DFT results

According to DFT (r2SCAN), LaPd4Zn [Cmmm] (-1.5% biaxial strain in the (100) plane) has an average volume per atom of 17.8 Å3/atom. According to DFT (PBEsol), Ca2ScWO6 [C2/m] has a computed electronic band gap of 0.00 eV.